DFT results

Q: What does GGA-PBEsol give for Ga₂PSb (C2/m)?
A: The formation energy is 0.0 eV/atom.

Task: estimate the GGA-PBEsol result for VMoC₂ (P3m1) (4 + 4 superlattice).
Answer: formation energy -0.2 eV/atom